Computed values

compound; space group; method; result
FeGe2Mg; Cmcm, orthorhombic; r2SCAN; "free-carrier plasma frequency 3.12 eV; rms electron group velocity at E_F 4.25 ×10⁵ m/s; electrical resistivity times electron MFP 23.6 ×10⁻¹⁶ Ω m²; minimum plasma frequency 2.03 eV; ħω_p (max) 3.67 eV; product of resistivity and electron mean free path along the most favourable axis 17.5 ×10⁻¹⁶ Ω m²"
Ba2EuReO6; Fm-3m; r2SCAN; "free-carrier plasma frequency 1.59 eV; rms electron group velocity at E_F 1.83 ×10⁵ m/s; electrical resistivity times electron MFP 37.3 ×10⁻¹⁶ Ω m²; spin polarization of the current 100 %"
Ir3Ni; Pmmm, orthorhombic; r2SCAN; "free-carrier plasma frequency 5.63 eV; rms electron group velocity at E_F 4.30 ×10⁵ m/s; electrical resistivity times electron MFP 7.59 ×10⁻¹⁶ Ω m²; minimum plasma frequency 4.75 eV; ħω_p (max) 6.03 eV; product of resistivity and electron mean free path along the most favourable axis 6.72 ×10⁻¹⁶ Ω m²"
BiSc2TeO8; Cmmm; r2SCAN; "free-carrier plasma frequency 2.64 eV; rms electron group velocity at E_F 5.90 ×10⁵ m/s; electrical resistivity times electron MFP 42.0 ×10⁻¹⁶ Ω m²; minimum plasma frequency 0.24 eV; ħω_p (max) 4.38 eV; product of resistivity and electron mean free path along the most favourable axis 15.3 ×10⁻¹⁶ Ω m²"